First-principles data

* AgZnF3 in Pm-3m, on the lattice of KZnF3: TASK calculated min. direct gap 4.118 eV
* AlBP$_{2}$ in #160, under an applied pressure of 8 GPa: PBEsol calculated min. direct gap 1.559 eV
* Si3GeC6 in Cm, -1.5% biaxial strain in the (100) plane: HSE06 calculated min. direct gap 2.051 eV, E$_{strained}$ − E$_{unstrained}$ 7.558 meV atom⁻¹, mean in-plane stress (negative in compression) -8.263 GPa
* LiZnPSe$_{4}$ in #82: r2SCAN calculated min. direct gap 2.468 eV